Computed values

| Crystal | Symmetry | Theory | Modulus of rigidity (G) [GPa] | Young's modulus (Y) [GPa] |
|---|---|---|---|---|
| InTi3Se6 | Cm | r2SCAN+rVV10 | 20 | 48 |